Simulation summary

HSE06+D3(BJ) run on ZrSnSSe₃ (Cm) finished: calculated smallest direct gap = 1.612 eV
BEEF-vdW run on PdZn₅ (P6̄2m) finished: density of states within about 0.2 eV of the Fermi level = 0.260 states/eV per atom
LC-ωPBE run on ZnMoO₄ (P2/c), uniaxially strained by +3% along [001], zero transverse strain finished: calculated band gap = 9.23 eV [measured: unstrained ZnMoO4 (wolframite, P2/c): band gap 3.22 eV]
AM05+SOC run on TiNb₃ (P4/mmm) finished: calculated band gap = 0.00 eV
PBEsol+D3(BJ) run on Hg2Te2Se3S (Cm), +1.5% biaxial strain in the (001) plane, other dimensions held finished: calculated band gap = 0.19 eV
hybrid DFT (HSE06) run on MgLaNiSi2 (I-4m2) finished: density of states within about 0.2 eV of the Fermi level = 0.219 states/eV per atom
DFT (r2SCAN) run on Na3TaSSe3 (R3m) finished: density = 2.445 g/cm³, mean distance to the nearest neighbour = 2.527 Å, lattice constant a = 9.856 Å, lattice constant c = 12.57 Å, mean distance from Na to its 4 nearest neighbours = 2.906 Å
rev-vdW-DF2 run on ordered Ga₀.₂₅Al₀.₇₅P₀.₅Sb₀.₅ (P4̄m2) finished: volume = 25.1 Å³/atom
hybrid DFT (HSE06) run on Cd₆S₂TeSe₃ (Cm) finished: calculated band gap = 1.20 eV
hybrid DFT (HSE06) run on La₂EuCaMg₂ (I4/mmm) finished: volume = 36.4 Å³/atom
DFT (r2SCAN) run on Li₇O₂Cl₃ (I4/mmm) (remark: without LO-TO splitting) finished: highest zone-center phonon = 610 cm-1
DFT-PBEsol run on W2P (I4/mcm) finished: density = 15.79 g/cm³, mean distance to the nearest neighbour = 2.482 Å, lattice constant a = 5.705 Å, lattice constant c = 5.152 Å, mean distance from the P site to its 10 nearest neighbours = 2.501 Å